r2SCAN+rVV10 predicts that Sn7TiO16 (space group C2) has a bulk modulus K of 207 GPa.
r2SCAN gives Cu4Ni15Mn (space group P-1) (remark: the magnetic order is undecided) a magnetization M of 0.7 μ_B/atom.
r2SCAN gives W14Ta12CsSb4 (space group P4/mmm) a G of 49 GPa and an E-modulus of 127 GPa.
r2SCAN, without spin-orbit coupling, over all directions predicts that Y2GeO5 (space group C2/c) has an effective mass of electrons of 0.49 m_e.
optB86b-vdW predicts that TlOCl (space group Pmmn) has a magnetization M of 0.0 μ_B/atom.
r2SCAN gives Ta5NbIr4Pt2Al4Sb2 (space group C222) a magnetization M of 0.0 μ_B/atom.
r2SCAN predicts that the (012) surface of Ta3MoNi2 (space group Fmm2) (no spin) has a surface energy γ of 3.0 J/m².
r2SCAN gives Ga10Zn3GeAs14 (space group C2) a heat of formation of -0.4 eV atom⁻¹.